WSiC2 in P3m1
functional: DFT-LDA
DOS within ~0.4 eV of E_F: 0.343 states/eV per atom

cadmium metastannate (CdSnO3) in C2/m, (100) slab, 17.4 Å film
functional: optB88-vdW
valence band maximum below the vacuum level: 6.90 eV

beta-NaS in P63/mmc, (11-20) surface, 8.9 Å film
functional: PET-MAD-S 1.6 (machine-learned potential)
surface energy: 0.48 J/m^2

Zr10SiAsSb6 in P-31m
functional: DFT-LDA
E_f: -0.93 eV/atom

InGa2As3 in Cm
functional: GFN1-xTB (tight binding)
Hill-averaged shear modulus G_H: 24.55 GPa
polycrystalline Young's modulus (Hill): 64.88 GPa

trigonal magnesium antimonide, neutral Mg_i, under -1.5% of biaxial strain in the (0001) plane, 45-atom cell, Mg-rich
functional: GGA-PBEsol
formation enthalpy: 1.13 eV

HfSiC2 in P3m1, (11-20) slab, 5.0 Å film
functional: GGA-PBE
surface energy: 1.79 J/m^2

Al2Cu3 in C2/m
functional: GGA-PBE
lattice parameter a: 8.274 Å
unit-cell edge length b: 3.678 Å
c: 5.921 Å
density: 6.213 g/cm^3
average nearest-neighbor distance ⟨d_NN⟩: 2.574 Å
conventional unit-cell parameter β: 133.5 °
experimental value: Al2Cu3 (δ): density 6.25 g/cm³

AlBNP in P3m1, (11-20) slab, 11.1 Å film
functional: GGA-PBE
valence band maximum below the vacuum level: 4.98 eV

ordered Cd0.5Zn0.5Te in P1, Al_Zn (site 2 of 2), 1 in 8
functional: PET-OMat-S (machine-learned potential)
substitution energy: 0.42 eV

zincblende zinc selenide, (110) slab, 8.0 Å film
functional: GGA-PBEsol
valence band maximum below the vacuum level: 5.70 eV
experimental value: ionisation energy 6.82 eV ((110) face, photothreshold)

Ti2ZrHf3N6 in C2/m, (100) slab, 14.1 Å film
functional: r²SCAN
electron work function: 2.99 eV